Calculated properties

Formula; Symmetry; System; Method; Remark; Result
TiHfSi2C4; P3m1, no. 156; -; DFT-PBEsol; -; "theoretical widest gap near the Fermi level 0.942 eV; theoretical gap between filled and empty levels 0.942 eV"
In2O3(100); Pbcn, no. 60; film thickness 12.0 Å; DFT-PBEsol; -; surface energy 1.2 J/m2
ordered AlP0.5As0.5; R3m, no. 160; -; HSE06@PBE; -; theoretical band gap 2.1 eV
willemite-II Si3N4; I-43d, no. 220; neutral point defect Vac_N, 28-site supercell; DFT-PBE; -; "net spin moment of the cell 1 μB; largest spin moment on one atom 0.265 μB"
NbLaPb2S3O3; Pmm2, no. 25; -; DFT-PBEsol; -; "density 5.216 g/cm³; mean distance to the nearest neighbour 2.264 Å; lattice constant a 3.933 Å; lattice constant b 10.14 Å; lattice constant c 6.308 Å; mean distance from O to its nearest neighbour 1.988 Å"
Al4InAs4Sb; Imm2, no. 44; -; DFT-PBE; -; "theoretical widest gap near the Fermi level 0.987 eV; theoretical gap between filled and empty levels 0.987 eV"
VTiHfN3(11-20); P3m1, no. 156; film thickness 9.2 Å; DFT-PBE; doubtful; "mean distance to the nearest neighbour 2.031 Å; distance between the film's outermost nuclei 7.818 Å; shortest distance between two atoms 1.885 Å"
ordered Hf0.5Zr0.5Si(010); P21/c, no. 14; film thickness 13.8 Å; DFT-PBE; -; density of states within about 0.2 eV of the Fermi level 0.472 states/eV per atom
PbNi4CaSi2; P-6m2, no. 187; -; DFT-PBEsol; -; "lattice constant a 3.898 Å; lattice constant c 9.427 Å"
ordered Sc0.6In0.4N(110); I4/mmm, no. 139; film thickness 4.5 Å; DFT (LDA); -; theoretical band gap 0.6 eV
B20 NiSi; P213; -; DFT-PBE; -; density of states within about 0.4 eV of the Fermi level 0.381 states/eV per atom
SnZrS4(110); Imma, no. 74; film thickness 7.7 Å; HSE06@PBE; -; theoretical smallest direct gap 1.879 eV